Calculated properties

Q: What does HSE06 give for W2CoNi (Pmm2) (using the W2RuNi cell parameters)?
A: The DOS near EF (about ±0.2 eV) is 0.542 states/eV per atom and the average electron speed at the Fermi level is 4.719 10⁵ m/s.

Task: estimate the r2SCANh result for Cd4Zn4S5Se3 (P3m1) (using the Mg4Zn4S5Se3 cell parameters).
Answer: calculated direct gap Eg,dir 1.815 eV

Task: estimate the HISS result for V2Al2Zn (P-1) (remark: doubtful: it relaxed to a cell whose proportions differ from the given one's by over 8%).
Answer: DOS near EF (about ±0.4 eV) 0.344 states/eV per atom and excess enthalpy over a mechanical mixture of C2/m V2Al3 and C2/m V2Zn3 70.67 meV per atom

Q: What does PBEsol give for BaCaCu4Si4N2 (Cmmm)?
A: The volume per atom is 15.4 Å3/atom.

Q: What does PET-MAD-S 1.6+D3(BJ) (machine-learned potential) give for Sn3H12GaN (R3m)?
A: The lowest optical-branch frequency at the BZ center (negative for an imaginary mode) is -38.36 1/cm.

Q: What does DD-r2SCANH+SOC give for GaAl3BAs5 (R3m)?
A: The calculated VBM–CBM gap is 0.88 eV.

Task: estimate the PBEsol result for Au2SnCuIn2 (C2).
Answer: volume per atom 19.9 Å3/atom

Q: What does PBEsol give for SrO2 (C2/c) (-1.5% biaxial strain in the (001) plane)?
A: The calculated VBM–CBM gap is 2.86 eV.